Calculated properties

1. La1 Pd1 Si2 in Cmcm, #63: PBEsol volume 19.1 Å³/atom
2. Ba2 Hf1 O8 Pb4 in I4/mmm, #139: SevenNet-l3i5 (machine-learned potential) volume 19.6 Å³/atom